the reaction CHCHCHC* → CHCHC* + CH* on Pt(111) by rev-vdW-DF2 (remark: not checked against measurements) → reaction energy at infinite separation of the adsorbed species -0.14 eV
CH3CH(CH2)CH3 ligand loss, Al(CH3CH(CH2)CH3)Br2* → AlBr2* + CH3CH(CH2)CH3*, on the Al/Sc-terminated (111) face of Al3Sc by rev-vdW-DF2 (remark: this method puts whole depositions too far uphill) → reaction energy at infinite separation of the adsorbed species 0.39 eV
decomposition of surface-bound CH2CNHCH to surface-bound CH2CNHC and hydrogen adatom on Co(0001) by r²SCAN+rVV10//rev-vdW-DF2 (remark: not checked against measurements) → reaction energy at infinite separation of the adsorbed species 0.18 eV
the reaction Ru(EtCp)2* + H* → Ru(EtCp)* + EtCpH* on Ru(0001), EtCpH: 1-ethylcyclopentadiene by optB88-vdW//rev-vdW-DF2 (remark: this method puts whole depositions too far uphill) → reaction energy at infinite separation of the adsorbed species -1.56 eV
fragmentation of adsorbed CH3N(CH)CH2 into CH3NCH2 and CH adspecies on Al-terminated RuAl(100) by optB88-vdW//rev-vdW-DF2 (remark: not checked against measurements) → reaction energy at infinite separation of the adsorbed species 0.29 eV
otherwise hydrogen-terminated Si(110) surface, reaction SiH3* → SiH* + H2(g) (elimination from an adsorbed fragment; the group's H leaves with one of its own H atoms) at two bonded surface atoms (Ge-SiH3 and Ge-H), 1.25 nm² surface cell by RPBE//r²SCAN+rVV10 (remark: not checked against measurements) → reaction energy to the separated products 1.76 eV, reaction energy, final state = products on the surface before desorption 1.79 eV, product desorption energy -0.03 eV
dissociation of adsorbed N2H4 into 2 adsorbed NH2 on Ir(111) by RPBE//rev-vdW-DF2 (remark: not checked against measurements) → reaction energy at infinite separation of the adsorbed species -1.12 eV
CCO* dissociation to C2* + O* on O/Mo(110) with an initial coverage of 10.7 O atoms/nm², surface cell area 1.12 nm² by RPBE//rev-vdW-DF2 (remark: not checked against measurements; the layer rearranges into a higher form than its reference, and a lower one may exist; the layer has a lower arrangement that the search missed) → reaction energy at infinite separation of the adsorbed species 0.67 eV
bare TiN(100), reaction C2H3O2* → CH3* + CO2 at a full inhibitor layer of acetic acid (bound by AcOH → C2H3O2* + ½ H2; 5.6 per nm²), 1.78 nm² cell by rev-vdW-DF2//r²SCAN+rVV10 (remark: r2SCAN+rVV10 missed its lab check on layers' densities and losses) → reaction energy excluding product desorption 2.21 eV, reaction energy to the separated products 2.67 eV, by-product desorption energy 0.46 eV
W (110), bare, reaction HfCp(NMe2)3 → C11H22HfN3* + H* (by C-H scission; HfCp(NMe2)3 = (cyclopentadienyl)tris(dimethylamido)hafnium), 1.13 nm² supercell by optB88-vdW//r²SCAN+rVV10 (remark: not checked against measurements) → reaction energy with the products still adsorbed, referenced to the separated reactants -3.54 eV
Al(N(CH3)2)2Br* → Al(N(CH3)2)Br* + N(CH3)2* on the Al-terminated Al3Ta(110) surface by RPBE//rev-vdW-DF2 (remark: this method puts whole depositions too far uphill) → reaction energy at infinite separation of the adsorbed species 0.14 eV
the reaction COOH* → CO2* + H* on Mo/N-terminated β-Mo2N(001) by optB88-vdW//rev-vdW-DF2 (remark: not checked against measurements) → reaction energy at infinite separation of the adsorbed species -0.75 eV
SiOCH model surface of methylated a-SiO2 (2.8 Si-CH3/nm², 1.4 OH/nm²), reaction OH* + Hthd → thd* + H2O (Hthd = 2,2,6,6-tetramethyl-3,5-heptanedione (enol)), 1.45 nm² supercell by HSE06-D3(BJ)//r²SCAN+rVV10 (remark: not checked against measurements; one patch of a glass that a learned potential made; the slab may have a lower form) → reaction energy including product desorption, relative to the separated reactants -0.20 eV
reaction MoH(Cp)* → Mo(Cp)* + H* on Si-terminated Mo3Si(110) by optB88-vdW//rev-vdW-DF2 (remark: this method puts whole depositions too far uphill) → reaction energy at infinite separation of the adsorbed species 0.17 eV
reaction HCl* → Cl* + H* on Si-terminated CoSi2(111) precovered with 16.1 Si per nm², surface cell area 1.12 nm² by rev-vdW-DF2 (remark: not checked against measurements) → reaction energy at infinite separation of the adsorbed species -1.45 eV
dissociation of adsorbed SiClI2 into SiClI* and I* on Si-terminated t-WSi2(112) (tetragonal) by rev-vdW-DF2 (remark: not checked against measurements) → reaction energy at infinite separation of the adsorbed species -0.52 eV
bare Cu(111), reaction Ru(tmm)(CO)3 → Ru(tmm)(CO)2* + CO* (Ru(tmm)(CO)3 = tricarbonyl(trimethylenemethane)ruthenium) at a full inhibitor layer of hexanethiol (bound by HexSH → C6H13S* + ½ H2; 6.1 per nm²), less one molecule per cell,, 1.48 nm² cell by optB88-vdW//r²SCAN+rVV10 (remark: not checked against measurements; the inhibitors move aside, over an unknown barrier) → reaction energy with the products still adsorbed, referenced to the separated reactants 2.41 eV
otherwise hydrogen-covered 4H-SiC(11-20), reaction Br* + H* → HBr(g) (recombinative desorption) at two bonded surface atoms (Si-Br and C-H), 1.07 nm² surface cell by r²SCAN+rVV10 (remark: not checked against measurements) → reaction energy to the separated products 4.02 eV, reaction energy, final state = products on the surface before desorption 3.65 eV, product desorption energy 0.37 eV
otherwise bare Si(001)-2×1 with one P atom in the nearest like top site that isn't bonded to the site, reaction SiH2* → SiH* + H* (decomposition of an adsorbed fragment; the group's H moves to a surface Si atom that is two bonds from its site) bridging the two atoms of one dimer (Si and Si), 2.36 nm² surface cell by RPBE//r²SCAN+rVV10 (remark: not checked against measurements) → reaction energy ΔE -0.11 eV
amorphous Al2O3 with 7.2 OH per nm², reaction [C6H6N]* + MoOCl4 → Cl* + [C6H6N]MoOCl3 at a full inhibitor layer of aniline (bound by aniline + OH* → C6H6N* + H2O; 4.5 per nm²), 1.11 nm² cell by optB88-vdW//r²SCAN+rVV10 (remark: not checked against measurements; one patch of a glass that a learned potential made; the slab has a lower form) → reaction energy including product desorption, relative to the separated reactants -0.34 eV
Au(111) with a terrace F density of 0.9 per nm², etch step *Au + *F → AuF(g) (the Au is an adatom, and takes F from the terrace), 1.16 nm² surface cell by r²SCAN+rVV10 (remark: not checked against measurements) → reaction energy to the separated products 2.73 eV, ΔEr for forming the adsorbed products, before they desorb -0.09 eV, E_des of the gaseous product 2.82 eV, ΔE_rxn with the product adsorbed in its lowest-energy form found -0.25 eV, desorption energy of the gaseous product relative to its most stable adsorbed state found 2.97 eV
TiF4 + AlH3 → AlH3F + TiF3 reaction with all species adsorbed on Al-terminated Al3Ti(110) by r²SCAN+rVV10//rev-vdW-DF2 (remark: this method puts whole depositions too far uphill; may include the slab's own magnetism) → reaction energy at infinite separation of the adsorbed species 0.52 eV
decomposition of surface-bound SiH2F to surface-bound SiHF and hydrogen adatom on Rh(211) by RPBE//rev-vdW-DF2 (remark: not checked against measurements; a bond is so stretched that an adsorbate may be little more than its pieces) → reaction energy at infinite separation of the adsorbed species -0.55 eV
SiI2N(C(CH3)(NCH(CH3)2))(CH(CH3)2)* → iPr-amd* + SiI2* on the Ni-terminated δ-Ni2Si(100) surface (axes b < a < c), iPr-amd: N,N'-diisopropylacetamidinate by r²SCAN+rVV10//rev-vdW-DF2 (remark: not checked against measurements; a bond is so stretched that an adsorbate may be little more than its pieces) → reaction energy at infinite separation of the adsorbed species -0.82 eV